* tetragonal PbTiO3(100)/BiSe2(100) interface: r2SCAN+rVV10 with HSE06 band edges valence offset (film less substrate) -1.30 eV, conduction offset (film less substrate) 0.84 eV
* Bi2Se3O10(100)/tetragonal ZrO2(001) interface: r2SCAN+rVV10 with HSE06 band edges (remark: this method missed its lab check) valence offset (film less substrate) 0.15 eV, conduction offset (film less substrate) -1.09 eV